DFT results

LaBiFe2O6 in #146 by derived from displacements and Berry phases for the dielectric response (r²SCAN+U) → mean wavenumber of the polar vibrational modes 120 1/cm
CaVO3 in #14 by derived from displacements and Berry phases for the dielectric response (r²SCAN+U) → mean wavenumber of the polar vibrational modes 186 1/cm
Gd2CuTiO6 in #14 by derived from displacements and Berry phases for the dielectric response (r²SCAN+U) → mean wavenumber of the polar vibrational modes 195 1/cm
Fe2VO5 in #15 by derived from displacements and Berry phases for the dielectric response (r²SCAN+U) → mean wavenumber of the polar vibrational modes 249 1/cm
LaGdCuTiO6 in #4 by derived from displacements and Berry phases for the dielectric response (r²SCAN+U) → mean wavenumber of the polar vibrational modes 157 1/cm
Ti2Ta3V3O16 in #1 by derived from displacements and Berry phases for the dielectric response (r²SCAN) → mean wavenumber of the polar vibrational modes 124 1/cm
Gd2O3 in #12 by derived from displacements and Berry phases for the dielectric response (r²SCAN) → mean wavenumber of the polar vibrational modes 63 1/cm
orthorhombic YFeO3 by derived from displacements and Berry phases for the dielectric response (r²SCAN+U) → mean wavenumber of the polar vibrational modes 235 1/cm